Computed values

Task: estimate the r2SCAN ΔSCF on r2SCAN+rVV10 geometries result for a C atom (in C7H11HfO2; bonded to 3 H and C) of the adsorbed product of the step O-Hf(MeCp)2(OMe)* + H2O → O-Hf(MeCp)(OH)(OMe)* + MeCpH (earlier: Hf(MeCp)2Me(OMe) binds at O-H and loses Me as CH4) on (101) face of alpha-cristobalite SiO2 carrying 4.9 hydroxyls per square nanometre as single silanols (adsorbed at an areal density of 0.61/nm²) (remark: not checked against measurements; the product may have lower forms).
Answer: core-level C 1s binding-energy shift (relative to C bonded to 3 H and C in gaseous Hf(MeCp)2Me(OMe)) 0.20 eV, initial-state part of the C 1s shift (relative to C bonded to 3 H and C in gaseous Hf(MeCp)2Me(OMe)) 0.69 eV and final-state (screening) part of the C 1s shift (relative to C bonded to 3 H and C in gaseous Hf(MeCp)2Me(OMe)) -0.49 eV

Task: estimate the RPBE ΔSCF on r2SCAN+rVV10 geometries result for a C atom (in C6H7; bonded to H and 2 C, and to Ru of the surface; one of 4 alike) of reacted Pt(MeCp)Me3 (split into C2H6Pt (on Ru), C6H7 (on Ru) and CH3 (on Ru)) on bare Ru(0001) (coverage 0.99 per nm²) (remark: not checked against measurements; other products may be lower).
Answer: core-level C 1s binding-energy shift (relative to C bonded to H, 2 C and Pt in gaseous Pt(MeCp)Me3, 1.41, 1.43 and 2.33 Å from its heavy neighbours, after adding the adsorbate-free surface's work function) -1.23 eV

Q: What does r2SCAN ΔSCF on r2SCAN+rVV10 geometries give for a C atom (bonded to 2 H and 2 C) of intact adsorbed (2,4-dimethylpentadienyl)(ethylcyclopentadienyl)ruthenium on pristine Mo(110) (adsorbed at an areal density of 0.89/nm²) (remark: not checked against measurements; partly dissociated, with a bond stretched by over 18%; the hole is probably overscreened in this small cell; a charge-transfer final state, so the main line may lie higher)?
A: The core-level C 1s binding-energy shift (relative to C bonded to 2 H and 2 C in gaseous Ru(EtCp)(dmpd), after adding the adsorbate-free surface's work function) is -0.12 eV and the final-state (screening) part of the C 1s shift (relative to C bonded to 2 H and 2 C in gaseous Ru(EtCp)(dmpd), after adding the adsorbate-free surface's work function) is -1.51 eV.

Task: estimate the HSE06 ΔSCF on r2SCAN+rVV10 geometries result for a C atom (bonded to 3 H and Ga; C-Ga 1.96 Å) of intact adsorbed GaMe3 on clean monoclinic HfO2(-111) surface (adsorbed at an areal density of 0.76/nm²) (remark: not checked against measurements).
Answer: C 1s CLS (ref.: C bonded to 3 H and Ga in GaMe3 gas) -1.23 eV